PBEsol on rescaled r²SCAN geometries predicts that a free-standing [110] nanowire (d = 0.95 nm) of PtAl in No. 198 (34 atoms/cell, cell formula Al17Pt17) (remark: not checked against measurements; partly reconstructed from the ideal cut) has an energy ΔE above the bulk crystalline phase (T = 0 K) of 0.836 eV atom⁻¹ and an excess energy per unit nominal surface area at 0 K of 2.21 J/m^2.
RPBE on rescaled r²SCAN geometries gives a substrate-free layer, 2.28 nm thick, parallel to the (111) plane of Mo in No. 229 (number of atomic layers N = 25) (remark: not checked against measurements) an energy ΔE above the bulk crystalline phase (T = 0 K) of 0.245 eV atom⁻¹ and an excess energy per unit nominal surface area at 0 K of 2.81 J/m^2.
DFT-r2SCAN predicts that a substrate-free layer, 0.94 nm thick, parallel to the (111) plane of Al3Sc in No. 221 (number of atomic layers N = 4) (remark: not checked against measurements) has an energy ΔE above the bulk crystalline phase (T = 0 K) of 0.310 eV atom⁻¹ and an excess energy per unit nominal surface area at 0 K of 1.38 J/m^2.
PBEsol on rescaled r²SCAN geometries gives a free-standing [111] nanowire (d = 0.44 nm) of IrAl in No. 221 (6 atoms/cell, cell formula Al3Ir3) (remark: not checked against measurements) an energy ΔE above the bulk crystalline phase (T = 0 K) of 2.103 eV atom⁻¹ and an excess energy per unit nominal surface area at 0 K of 2.80 J/m^2.
RPBE on rescaled r²SCAN geometries predicts that a free-standing [001] nanowire (d = 0.55 nm) of TiSi in No. 62 (8 atoms/cell, cell formula Ti4Si4) (remark: not checked against measurements) has an energy ΔE above the bulk crystalline phase (T = 0 K) of 1.179 eV atom⁻¹ and an excess energy per unit nominal surface area at 0 K of 1.72 J/m^2.
PBEsol on rescaled r²SCAN geometries gives a free-standing [110] nanowire (d = 1.02 nm) of Cu in No. 225 (18 atoms/cell) (remark: not checked against measurements) an energy ΔE above the bulk crystalline phase (T = 0 K) of 0.516 eV atom⁻¹ and an excess energy per unit nominal surface area at 0 K of 1.85 J/m^2.
DFT-r2SCAN predicts that a free-standing [110] nanowire (d = 1.48 nm) of CuAl2 in No. 140 (102 atoms/cell, cell formula Al68Cu34) (remark: not checked against measurements) has an energy ΔE above the bulk crystalline phase (T = 0 K) of 0.343 eV atom⁻¹ and an excess energy per unit nominal surface area at 0 K of 1.42 J/m^2.
DFT-r2SCAN predicts that a free-standing [110] nanowire (d = 0.92 nm) of TaP in No. 109 (20 atoms/cell, cell formula Ta10P10) (remark: not checked against measurements) has an energy ΔE above the bulk crystalline phase (T = 0 K) of 1.027 eV atom⁻¹ and an excess energy per unit nominal surface area at 0 K of 2.41 J/m^2.